First-principles data

Q: What does r²SCAN with HSE06 band edges give for an interstitial Pd atom in Aurivillius-phase strontium bismuth tantalum oxide (Cmc2_1) (growth conditions chosen to minimise the dopant's formation energy, Pd chemical potential 0 eV referenced to the element) (remark: a lower state may be missing; not checked against measurements)?
A: The E_form at the VBM (q = +4) is -4.84 eV, the E_form at the VBM (q = +3) is -3.69 eV, the E_form at the VBM (q = +2) is -2.45 eV, the E_form at the VBM (q = +1) is -0.01 eV, the E_form at the VBM (q = 0) is 2.61 eV and the E_form (EF at midgap) is 1.32 eV.

Q: What does PBEsol ΔSCF on r²SCAN+rVV10 geometries give for a C atom (bonded to 3 H and C; C-C 1.50 Å) of intact adsorbed Si(OEt)4 on fluorinated monoclinic HfO2(-111), with 18.3 F per nm² (coverage 0.76 per nm²) (remark: its lab check passed, but had no case like this; the surface is metastable, as it has a lower form; a bond of the surface opens)?
A: The BE(C 1s) relative to E_vac of the surface prior to adsorption (single-line experimental calibration) is 291.04 eV.

Task: estimate the rev-vdW-DF2 result for the reaction Ti(CH3)Cl2* → TiCl2* + CH3* on Si/Ti-terminated C54-TiSi2(131) (axes a < b < c).
Answer: dTS(Ti-C), breaking bond 2.82 Å, modulus of the imaginary harmonic frequency of the transition structure on a rigid slab 172 cm^-1, net Bader charge of the adsorbate at the transition state -0.64 e and ZPE(TS) − ZPE(reactant state) 0.02 eV

Task: estimate the r2SCAN result for diffusion of the pair of substitutional P and a vacancy on Ni sites along the Σ7 (321)[-111] symmetric tilt grain boundary in CsCl-type NiAl (remark: not checked against measurements; a path might leave an antisite behind).
Answer: lowest-direction migration energy relative to bulk -0.09 eV and migration barrier in the easiest direction minus the bulk's, plus the segregation energy -1.73 eV

Q: What does r2SCAN give for the Ti_Mo–P_Mo defect pair in Mo (molybdenum) (Im-3m) (108 sites, pair separation 2.73 Å, site-to-site distance 2.73 Å, zero shared host neighbours)?
A: The relaxation volume difference ΔΩ_rel (pair minus sum of isolated defects) is 0.3 Å³, the greatest distance moved by a host atom is 0.02 Å, the Bader charge on Ti is 1.20 e, the minimum Ti-Mo distance is 2.73 Å, the off-center displacement of Ti is 0.00 Å and the Bader charge on P is -1.08 e.

Task: estimate the r²SCAN with a full core hole result for an O atom (of a hydroxyl; neighbours Zn at 2.07 Å (which has 4 O), Zn at 2.07 Å (4 O), Zn at 2.07 Å (4 O); H at 0.987 Å; 0.99 Å from the defect) at interstitial H (charge +1; as a hydroxyl; nearest metals Zn at 2.3 Å, Zn at 2.3 Å, Zn at 2.6 Å, Zn at 2.9 Å and In at 3.0 Å) in amorphous In-Zn-O with In:Zn = 1:1 (remark: such values missed their lab check; a learned potential made the glass).
Answer: shift in the O K-edge absorption threshold with respect to the same atom without the defect 1.75 eV and defect-induced shift of the same atom's O K-edge absorption centroid 0.91 eV

Task: estimate the HISS result for S-decorated O vacancy near the interface of amorphous HfO2 on amorphous InGaZn4O7 (z = 0.2 Å into amorphous HfO2, with z = 0 at interface 1) (remark: one site in one model; the passivant doesn't stay bonded at the defect; the defect moves or rebonds away from this site; includes a wider rearrangement of the stack; an unsure charge correction; its depth differs with its charge; the same calculation in HSE06 missed its lab check).
Answer: ε(+6/+4) − E_VBM, a-InGaZn4O7 2.68 eV

Q: What does HSE06 give for a near-interface Ga vacancy, HfO2 on (0001) GaN (4.2-Å depth in GaN relative to interface 2, (000-1) (N-polar) GaN face adjoining HfO2, bonded to 4 N atoms) (remark: one site in one model; this method missed its lab check)?
A: The optical (vertical) defect level for charge -1 → -2, referenced to the valence band edge of GaN is 2.26 eV, the lattice relaxation energy following the vertical -1 → -2 transition is 0.66 eV, the optical (vertical) defect level for charge -2 → -1, referenced to the valence band edge of GaN is 1.06 eV, the lattice relaxation energy following the vertical -2 → -1 transition is 0.54 eV and the total mass-weighted displacement, -1/-2 is 1.9 amu^½ Å.